{"compound": "Ca₂Pd₃Al₄Ge", "space_group": "P4̄m2", "system": "Al-site Si (Si_Al) (site 3 of 3), with 25% silicon", "method": "WC", "density of states within about 0.4 eV of the Fermi energy [states/eV per atom]": 0.450}
{"compound": "CrFe₄Rh", "space_group": "F4̄3m", "system": "Rh-site Au (Au_Rh), 1-in-4 replacement", "method": "WC", "remark": "doubtful", "density of states within about 0.4 eV of the Fermi energy [states/eV per atom]": 0.908, "spin polarization near the Fermi level [%]": -2.29, "net magnetic moment of the simulation cell (spin only) [μ_B]": 22, "maximum local spin moment [μ_B]": 2.082}
{"compound": "FeCo2AlC", "space_group": "P2/m", "system": "Mo substituting for Fe, 1 in 6", "method": "r²SCAN", "density of states within about 0.4 eV of the Fermi energy [states/eV per atom]": 0.608, "spin polarization near the Fermi level [%]": -33.59, "net magnetic moment of the simulation cell (spin only) [μ_B]": 20.55, "maximum local spin moment [μ_B]": 2.126}
{"compound": "L12 FePd3", "space_group": "Pm-3m", "system": "In substituting for Pd, 1 in 24", "method": "GGA-PBEsol", "density of states within about 0.4 eV of the Fermi energy [states/eV per atom]": 1.018, "spin polarization near the Fermi level [%]": -58.00, "net magnetic moment of the simulation cell (spin only) [μ_B]": 33.26, "maximum local spin moment [μ_B]": 3.322}
{"compound": "Ag2CuSbS4", "space_group": "I-42m", "system": "I substituting for S, 1 in 16", "method": "HSE", "density of states within about 0.4 eV of the Fermi energy [states/eV per atom]": 0.152}
{"compound": "MgPtGa₃", "space_group": "I4mm", "method": "HSE", "density of states within about 0.4 eV of the Fermi energy [states/eV per atom]": 0.285}
{"compound": "FePtNi₆", "space_group": "P6̄m2", "method": "GGA-PBEsol", "density of states within about 0.4 eV of the Fermi energy [states/eV per atom]": 1.232, "spin polarization near the Fermi level [%]": -57.74, "maximum local spin moment [μ_B]": 2.918}
{"compound": "Co₃Pd₂", "space_group": "P6̄m2", "system": "Co-site Fe (Fe_Co) (site 1 of 4), with 16.7% iron", "method": "HSE03", "density of states within about 0.4 eV of the Fermi energy [states/eV per atom]": 0.429, "spin polarization near the Fermi level [%]": -44.93, "net magnetic moment of the simulation cell (spin only) [μ_B]": 14.22, "maximum local spin moment [μ_B]": 3.196}
{"compound": "Y₈As₄PSe₃", "space_group": "R3̄m", "method": "r²SCAN", "density of states within about 0.4 eV of the Fermi energy [states/eV per atom]": 0.285}
{"compound": "A15 Mo₃Ge", "space_group": "Pm3̄n", "method": "r²SCAN", "density of states within about 0.4 eV of the Fermi energy [states/eV per atom]": 0.482}
{"compound": "HfNbCN", "space_group": "P4mm", "system": "N-site P (P_N) (site 1 of 4), with 12.5% phosphorus", "method": "vdW-DF3-opt2", "density of states within about 0.4 eV of the Fermi energy [states/eV per atom]": 0.349}
{"compound": "Pd₉CuBi₂", "space_group": "P4/mmm", "system": "neutral interstitial He atom (Heᵢ), supercell size: 24 atoms", "method": "GGA-PBEsol", "density of states within about 0.4 eV of the Fermi energy [states/eV per atom]": 0.577}
{"compound": "Sn₃Ge₇Si₂", "space_group": "Cm", "system": "neutral vacant Sn site (Va_Sn) (site 2 of 3), supercell size: 36 atoms", "method": "MS2", "density of states within about 0.4 eV of the Fermi energy [states/eV per atom]": 0.185}
{"compound": "Hf2FeIr2CuGa2", "space_group": "P-4m2", "method": "r²SCAN", "density of states within about 0.4 eV of the Fermi energy [states/eV per atom]": 0.483, "spin polarization near the Fermi level [%]": 10.46, "maximum local spin moment [μ_B]": 1.487}
{"compound": "Sc₃RuCoGa₄", "space_group": "P3", "method": "optB88-vdW", "density of states within about 0.4 eV of the Fermi energy [states/eV per atom]": 0.564}
{"compound": "TiCu₆Al", "space_group": "Pmm2", "system": "Al-site Si (Si_Al), 1-in-4 replacement", "method": "SG4", "density of states within about 0.4 eV of the Fermi energy [states/eV per atom]": 0.473}
{"compound": "TaCo₄Ag", "space_group": "F4̄3m", "system": "neutral Ag on the Co site (Ag_Co), supercell size: 24 atoms", "method": "GGA-PBEsol", "density of states within about 0.4 eV of the Fermi energy [states/eV per atom]": 1.207, "spin polarization near the Fermi level [%]": -38.86, "maximum local spin moment [μ_B]": 0.768}
{"compound": "TiPd₁₄Sn", "space_group": "P4/mmm", "method": "vdW-DF3-opt2", "density of states within about 0.4 eV of the Fermi energy [states/eV per atom]": 1.024}
{"compound": "alpha-TiCr₂", "system": "Ti-site Ga (Ga_Ti), 1-in-8 replacement", "method": "r²SCAN+rVV10", "density of states within about 0.4 eV of the Fermi energy [states/eV per atom]": 0.694}
{"compound": "Ba₂NiGe", "space_group": "R3m", "method": "optPBE-vdW", "density of states within about 0.4 eV of the Fermi energy [states/eV per atom]": 0.871}
{"compound": "ZrAuZn₄", "space_group": "P6/mmm", "method": "v2-sregTM", "density of states within about 0.4 eV of the Fermi energy [states/eV per atom]": 0.400}
{"compound": "LaAuSi", "space_group": "P6₃/mmc", "system": "neutral vacant Si site (Va_Si), supercell size: 24 atoms", "method": "HSE", "density of states within about 0.4 eV of the Fermi energy [states/eV per atom]": 0.471}
{"compound": "MgTiCu4", "space_group": "F-43m", "method": "AM05", "density of states within about 0.4 eV of the Fermi energy [states/eV per atom]": 0.695}
{"compound": "Hf₂TiVTe₈", "space_group": "C2/m", "method": "v2-sregTM", "density of states within about 0.4 eV of the Fermi energy [states/eV per atom]": 0.423, "spin polarization near the Fermi level [%]": 37.00, "maximum local spin moment [μ_B]": 1.537}
{"compound": "SrPt₂CuSi₂", "space_group": "P3̄m1", "system": "Si-site Pb (Pb_Si), 1-in-8 replacement", "method": "SOGGA", "density of states within about 0.4 eV of the Fermi energy [states/eV per atom]": 0.351}
{"compound": "MgZr4InC2", "space_group": "P-6m2", "method": "HSE", "density of states within about 0.4 eV of the Fermi energy [states/eV per atom]": 0.418}
{"compound": "Nb₁₄VSn", "space_group": "P4/mmm", "system": "neutral vacant Nb site (Va_Nb) (site 2 of 5), supercell size: 32 atoms", "method": "HISS", "density of states within about 0.4 eV of the Fermi energy [states/eV per atom]": 0.795}
{"compound": "AuCuAl", "space_group": "Ama2", "method": "optPBE-vdW", "remark": "doubtful", "density of states within about 0.4 eV of the Fermi energy [states/eV per atom]": 0.258}
{"compound": "Y₄PtAl₃", "space_group": "Pmm2", "system": "Pt-site Ga (Ga_Pt), 1-in-4 replacement", "method": "vdW-DF3-opt1", "density of states within about 0.4 eV of the Fermi energy [states/eV per atom]": 0.873}
{"compound": "Ir3Zn", "space_group": "P-6m2", "system": "neutral Ir vacancy (next to 9 Ir and 3 Zn), 36-atom cell", "method": "r²SCAN", "density of states within about 0.4 eV of the Fermi energy [states/eV per atom]": 0.956}
{"compound": "HfTi₅V₂N₄", "space_group": "Pm", "method": "GGA-PBEsol", "density of states within about 0.4 eV of the Fermi energy [states/eV per atom]": 0.565}
{"compound": "α-Ti", "space_group": "P63/mmc", "system": "Au substituting for Ti, 1 in 36", "method": "HSE", "density of states within about 0.4 eV of the Fermi energy [states/eV per atom]": 0.704}